{"formula": "an O vacancy with added H near the interface of Al2O3 on In-terminated InP(001)", "case": "0.1 Å into the amorphous Al2O3 from interface 1, the upper cation-terminated (001) face of InP against Al2O3", "xc": "r2SCAN", "remark": "one site in one model; one charge is only metastable; includes a wider rearrangement of the stack; the same calculation in HSE06 missed its lab check", "transition level above valence band of InP (+1/0) [eV]": 1.10, "transition level above valence band of InP (0/-1) [eV]": 1.33}